formula; symmetry; system; functional; remark; result
Zr2NiP2; P63/mmc; (10-10) surface, 9.7 Å film; SevenNet-0 (machine-learned potential); -; surface energy 1.74 J/m²
monoclinic PtS2Cl2; C2/m, no. 12; 2D form, 1-layer-thick film; HISS; -; calculated band gap 1.79 eV
tetragonal Mo4Ta5Hf; P4/mmm, no. 123; -; SevenNet-l3i5 (machine-learned potential); -; bulk modulus 191 GPa
tetragonal SnGe2N4; I-42d, no. 122; V_N (q = 0), 28-atom supercell, referenced to the pure elements; HSE; -; formation energy 2.06 eV
trigonal AlNiPdHf; P-3m1, no. 164; Al_i (q = 0), 32-atom supercell, referenced to the pure elements; DFT-LDA; doubtful: it includes the strain energy of another functional's geometry; formation energy -0.24 eV
half-Heusler RhHfAs (110); -; 10.6 Å thick layer; r²SCAN; -; surface energy 1.85 J/m²
triclinic OsRu2P12; P1, no. 1; -; r²SCAN; -; mean distance from Ru to its 6 nearest neighbours 2.376 Å
tetragonal In3Zr; I4/mmm, no. 139; -; GGA-PBEsol; -; calculated band gap 0.00 eV
orthorhombic Au4Si; C222_1, no. 20; -; HSE; doubtful: it includes the strain energy of another functional's geometry; formation energy -0.01 eV per atom
cubic ZrScBa2O6; Fm-3m, no. 225; Mo_Zr, sublattice concentration 1/4; r²SCAN; -; "spin polarisation near the Fermi level -29.89 %; largest spin moment on one atom 0.154 μB"
γ-Li3PS4; -; P_S (q = 0) (site 1 of 3), cell size N_atoms = 32; WC; -; "net spin moment of the cell 1 μB; largest spin moment on one atom 0.277 μB"
monoclinic SnLa2BaO6 (001); P2_1/c, no. 14; 13.1 Å thick layer; r²SCAN; -; ionization potential 3.88 eV
trigonal Ga2PdY3Mg3; P31m, no. 157; Pd_Ga (q = 0), 27-atom supercell, referenced to the pure elements; r²SCAN; -; formation energy 0.05 eV
monoclinic Zn4P2SbAs5; Cm, no. 8; -; SG4; -; calculated band gap 0.00 eV
tetragonal NbTiHf2N4; I-4m2, no. 119; V_Hf (q = 0) (site 1 of 2), 32-atom supercell, referenced to the pure elements; r²SCAN; -; formation energy 2.20 eV
Zn2CdHgTe2Se2; C2; -; GGA-PBEsol; -; mean electron effective mass 0.04 electron masses
monoclinic YHSe2; P2_1/m, no. 11; 2D form, 2 ML; HSE06+D3; -; cleavage energy 0.20 J/m²
D019 GaFe3; -; Pd_Fe, sublattice concentration 1/18; r²SCAN; -; substitution energy -0.39 eV
MgZnTi2O6; R3; -; Hartree-Fock; -; volume 10.4 Å³ per atom
trigonal MoW3S5Te3; P3m1, no. 156; Sc_W (site 1 of 3), sublattice concentration 1/9; r2SCAN+rVV10; -; "lattice constant a 3.318 Å; lattice constant c 26.26 Å; mean distance from the doped site to its 6 nearest neighbours 2.662 Å; change in volume per atom 1.216 %"
TiMoCoAl; F-43m; Mn substituting for Mo, 1 in 8; GGA-PBEsol; -; substitution energy -0.67 eV
Hf2RhAu3; P4mm; neutral Rh vacancy, 24-atom cell, from the pure elements; MACE-MPA-0 (machine-learned potential); -; formation energy 2.01 eV
tetragonal ordered Zr0.5Ti1.5Ge (100); I4mm, no. 107; 3.7 Å thick layer; HSE; -; work function 3.59 eV
tetragonal InZn3Pd4La2; P-4m2, no. 115; La_i (q = 0), 30-atom supercell, referenced to the pure elements; HSE; doubtful: it includes the strain energy of another functional's geometry; formation energy 3.38 eV
monoclinic Cr2NiAg2Se6; C2/m, no. 12; Ni_Cr (q = 0), cell size N_atoms = 33; r²SCAN; -; "density of states within about 0.4 eV of the Fermi level 0.286 states/eV per atom; spin polarisation near the Fermi level -18.40 %; net spin moment of the cell 1.802 μB; largest spin moment on one atom 2.993 μB"
monoclinic Al2CuY; C2/m, no. 12; V_Cu (q = 0) (site 2 of 2), 36-atom supercell, referenced to the pure elements; HSE; doubtful: it includes the strain energy of another functional's geometry; formation energy 1.13 eV
hexagonal Ga2Au3Ba; P6/mmm, no. 191; V_Au (q = 0), 36-atom supercell, referenced to the pure elements; r2SCAN+SOC; doubtful: it includes the strain energy of another functional's geometry; formation energy 0.71 eV
monoclinic Sn2Hf2S5Se3; Pm, no. 6; Cl_S (site 2 of 5), sublattice concentration 1/10; rVV10; -; substitution energy -0.15 eV
monoclinic TeAsI; P2_1/m, no. 11; 2D form, 1-layer-thick film; rVV10; -; ionization potential 5.67 eV
Sc2Se; P63/mmc; Zr substituting for Sc, 1 in 16; r²SCAN; -; density of states within about 0.4 eV of the Fermi level 1.213 states/eV per atom
orthorhombic Au6Ag2Rh; Immm, no. 71; -; r²SCAN; -; volume 17.0 Å³ per atom
orthorhombic CoMoGe4; Pmc2_1, no. 26; Mo_i (q = 0), 24-atom supercell, referenced to the pure elements; MACE-MPA-0 (machine-learned potential); -; formation energy 1.69 eV